Within r2SCAN+U, LiMn(CO3)2 (P-1) is found to have a net magnetic moment μ of 0.00 μ_B/atom.
Nb2V5W2 (No. 2) was studied in r2SCAN, where its net magnetic moment μ equals 0.00 μ_B/atom.
Ba3Ag2Si4 (C2/m) was studied in r2SCAN, where its net magnetic moment μ equals 0.04 μ_B/atom.
Within r2SCAN, Fe3Pd4Cu2 (No. 12) is found to have a net magnetic moment μ of 1.20 μ_B/atom.